Simulation summary

r2SCAN+U run on ZnCoF4 in P21/c finished: mean phonon frequency (Zn) = 191 cm-1, mean phonon frequency (Co) = 221 cm-1, mean phonon frequency (F) = 292 cm-1
r2SCAN+U run on K2MnO4 in Pnma finished: mean phonon frequency (K) = 121 cm-1, mean phonon frequency (Mn) = 397 cm-1, mean phonon frequency (O) = 392 cm-1
r2SCAN run on AgAsS in Pnma finished: mean phonon frequency (Ag) = 72 cm-1, mean phonon frequency (As) = 169 cm-1, mean phonon frequency (S) = 240 cm-1
r2SCAN+rVV10 run on Cr3MoSe8 in Pm finished: mean phonon frequency = 192 cm-1, Debye temperature of the mean phonon frequency = 368 K, widest phonon gap = 27 cm-1, zero point energy = 35.6 meV/atom, isochoric specific heat at 298 K = 0.312 J/(g K)
r2SCAN+rVV10 run on Ba5Bi3 in P63/mcm finished: mean phonon frequency = 67 cm-1, Debye temperature of the mean phonon frequency = 128 K, widest phonon gap = 0 cm-1, zero point energy = 12.4 meV/atom, isochoric specific heat at 298 K = 0.150 J/(g K)
r2SCAN run on Rb3ZnH5 in I4/mcm finished: mean phonon frequency (Rb) = 67 cm-1, mean phonon frequency (Zn) = 123 cm-1, mean phonon frequency (H) = 809 cm-1
r2SCAN+rVV10 run on h-BN finished: mean phonon frequency (B) = 909 cm-1, mean phonon frequency (N) = 774 cm-1
r2SCAN+rVV10 run on CsMgI3 in P63/mmc finished: mean phonon frequency (Cs) = 39 cm-1, mean phonon frequency (Mg) = 196 cm-1, mean phonon frequency (I) = 69 cm-1
r2SCAN run on InGaIrO6 in P-31c finished: mean phonon frequency (In) = 154 cm-1, mean phonon frequency (Ga) = 223 cm-1, mean phonon frequency (Ir) = 207 cm-1, mean phonon frequency (O) = 469 cm-1
r2SCAN+rVV10 run on NaLiTe in Pnma finished: mean phonon frequency (Na) = 137 cm-1, mean phonon frequency (Li) = 293 cm-1, mean phonon frequency (Te) = 83 cm-1
r2SCAN run on Co3Al3Si in R-3m finished: mean phonon frequency (Co) = 216 cm-1, mean phonon frequency (Al) = 306 cm-1, mean phonon frequency (Si) = 270 cm-1
r2SCAN run on BeSnAsP in Cc finished: mean phonon frequency (Be) = 470 cm-1, mean phonon frequency (Sn) = 142 cm-1, mean phonon frequency (As) = 177 cm-1, mean phonon frequency (P) = 294 cm-1